Formula; Case; Functional; Remark; Isotropic hyperfine coupling constant a_iso of ⁴³Ca [MHz]; Anisotropic ⁴³Ca hyperfine constant b (A∥ = a + 2b) [MHz]
baddeleyite-type HfO2; (Ca_Hf + N_O) complex, charge -2, spin 1/2, on the O site with 4 Hf at a mean 2.20 Å, about C1 symmetry, nucleus: Ca with 6 O at 2.18 to 2.36 Å and 1 N at 2.48 Å, part of the defect, 2.48 Å from the atom with the most spin; r²SCAN on HSE06 geometries; the isotropic part lacks core polarization; -7.25; -2.76
wurtzite AlN; (Ca_Al + Sc_Al) complex, charge +1, spin 1, about Cs symmetry, nucleus: Ca with 5 N at 2.18 to 2.75 Å, part of the defect, 2.22 Å from the atom with the most spin; r²SCAN on HSE06 geometries; the isotropic part lacks core polarization; -15.5; -3.33